DFT results

Compound, Case, Method, Remark, Result
4H-carborundum, "Re substitutional on Si (Re_Si), minimum-energy configuration at every charge state", DFT-HSE06, not checked against measurements, "V_rel (q = -1, EF = VBM) 7.4 Å3; relaxation volume (charge state -1, electron reservoir at the CBM) 7.0 Å3; gradient of formation energy against tensile biaxial strain, (001) plane, charge -1, p-type limit (EF at VBM) -167 meV/%; strain derivative of the defect formation energy under uniaxial tension along [100], charge state -1, Fermi level at the VBM -66 meV/%"
polar orthorhombic (Pca21) HfO₂ with Ba on 6.25% of the cation sites and compensating vacancies on 3.12% of the O sites, "biaxially strained (-2%) (001) film, single Hf₃₀Ba₂O₆₂ SQS, coherent polarization reversal, O-crossing path through Pbcm (cation planes traversed)", r²SCAN+rVV10, this method missed its lab check; real films switch at far lower fields, "homogeneous-switching coercive field from the path's steepest slope, forward 20.0 MV/cm; intrinsic coercive field for backward switching, from the steepest slope of the energy path 17.3 MV/cm"